- magnesium zeolitic imidazolate framework with the CH3 group in the 2-position and hydrogen in the 4,5-positions: PBE-D3 bulk modulus 5.24 GPa, static dielectric constant ε_s 1.98, calculated density 0.697 g/cm³